DFT results

Q: What does HISS give for cubic CaGeO3 perovskite [Pm-3m]?
A: The lowest optical phonon frequency at Γ (imaginary shown as negative) is 143.9 cm-1.